SG4 run on Bi1 Ga1 Se1 Te1 (space group #8) finished: volume = 26.8 Å³/atom
MACE-MPA-0+D3(BJ) (machine-learned potential) run on S2 Zr1 (space group #166), +1.5% biaxial strain in the (0001) plane finished: volume = 23.2 Å³/atom
r2SCAN run on Nb1 Ru2 Ta2 W1 (space group #65), at 10 GPa finished: volume = 15.5 Å³/atom
PET-MAD-S 1.6 (machine-learned potential) run on Al1 Ga1 Sb2 (space group #160), +2.4% biaxial strain in the (0001) plane finished: volume = 30.3 Å³/atom
LDA run on Nb2 Ni1 Ru1 (space group #123) finished: volume = 14.5 Å³/atom
MACE-MPA-0 (machine-learned potential) run on BaIn2PbO6 (space group R-3) finished: volume = 18.3 Å³/atom
PBEsol run on Al1 In1 Sb2 (space group #160) finished: volume = 31.8 Å³/atom
r2SCAN run on Al5 As2 P2 Sb1 (space group #44), at 6 GPa finished: volume = 21.6 Å³/atom
MS1 run on Ag1 Al1 Au2 (space group #123) finished: volume = 16.3 Å³/atom
HSE06 run on Nb1 Ni2 (space group #63), +1.6% biaxial strain in the (001) plane finished: volume = 13.1 Å³/atom
MACE-MPA-0 (machine-learned potential) run on BaNbAuAs2 (space group I-4m2) finished: volume = 24.5 Å³/atom
PET-MAD-S 1.6 (machine-learned potential) run on Pb5 Se4 Te1 (space group #139) finished: volume = 30.8 Å³/atom
HSE12 run on Ca1 La1 Si2 (space group #38) finished: volume = 24.6 Å³/atom
HSE06 run on Cl5 Cs2 I1 Sn2 (space group #38), -1% biaxial strain in the (001) plane finished: volume = 38.0 Å³/atom
LDA run on Pb1 S1 Se1 Sn1 (space group #10) finished: volume = 25.8 Å³/atom
MACE-MPA-0 (machine-learned potential) run on Be1 Cd1 Se1 Te3 Zn2 (space group #6) finished: volume = 28.0 Å³/atom